Calculated properties

| Compound | Space group | Case | measured | Functional | Remark | Result |
|---|---|---|---|---|---|---|
| FrK2CrO4 | I-42m | - | - | GGA-PBEsol | - | V/N 19.8 Å3/atom |
| In2Al2AsSb3 | P1 | neutral Al vacancy (next to 2 As and 2 Sb), 32-atom cell, from the pure elements | - | MACE-MPA-0 (machine-learned potential) | - | formation enthalpy 1.47 eV |
| Au2 Ge2 La1 | P4/nmm | neutral vacancy on the gold sublattice (V_Au) (4-fold site), pure-element reservoirs, 30-atom supercell | - | r2SCAN+SOC | doubtful: it includes the strain energy of another functional's geometry | formation enthalpy 1.00 eV |
| (112̄0) Au1 In1 Sc1 surface | P6̄m2 | 9.3 Å thick film | - | HSE06 | - | work function 4.46 eV |
| LaPbSbO6 | P312 | (11-20) surface, 5.5 Å film | - | r²SCAN | - | surface energy σ 1.07 J m⁻² |
| Hg1 In1 P1 S1 | Cm | - | - | PET-MAD-S 1.6+D3(BJ) (machine-learned potential) | - | V/N 25.4 Å3/atom |
| B4 Hf1 Ir3 | P3̄ | neutral vacancy on the hafnium sublattice (V_Hf), pure-element reservoirs, 48-atom supercell | - | rev-vdW-DF2 | doubtful: it includes the strain energy of another functional's geometry | formation enthalpy 2.96 eV |
| Ni4 Si4 Ti1 Zr2 | Imm2 | - | - | r²SCAN | - | V/N 13.7 Å3/atom |
| Ge2Si7C | Imm2 | B substituting for C, 1 in 5 | - | r²SCAN | - | theoretical widest gap in the density of states around EF 0.235 eV; theoretical E_LUMO − E_HOMO 0.000 eV |
| Hf9 Nb1 O3 Ta2 | P3̄m1 | - | - | GGA-PBEsol | doubtful: the cell and its end members may not have kept one structure | E_mix (ref. Hf₃NbO and Hf₃TaO, both Pm3̄m) -0.347 meV atom⁻¹ |
| (010) Al8 Cu1 Ru3 surface | Immm | 8.3 Å thick film | - | GGA-PBEsol | - | surface energy σ 1.76 J m⁻² |
| CaF2 | Fm-3m | (311) surface, 9.8 Å film | bulk CaF2 (Fm-3m): band gap 11.8 eV (indirect) | HISS | - | theoretical band gap Eg 8.69 eV |
| Bi1 Br2 Cs1 I4 Sn1 | Cc | - | - | r²SCAN | - | hole eff. mass (directional harmonic avg.) 3.157 m₀ |
| (001) Ag2 S1 surface | P2₁2₁2₁ | 10.6 Å thick film | Ag2 S1 (P21/c): electron affinity 3.66 eV | SOGGA | - | electron affinity χ 5.06 eV |
| Ca1 Pt4 Sn2 Y1 | P6̄m2 | silver substituting for platinum (Ag_Pt) (next to 3 Ca, 4 Pt, 3 Sn and 1 Y), 1 of 16 replaced | - | r2SCAN-L | - | mean density of states in a window of roughly ±0.4 eV centred on EF 0.466 states/eV per atom |
| (101̄0) Ir1 Rh2 Zn3 Zr3 surface | P6̄2m | 12.6 Å thick film | - | GGA-PBEsol | - | surface energy σ 2.04 J m⁻² |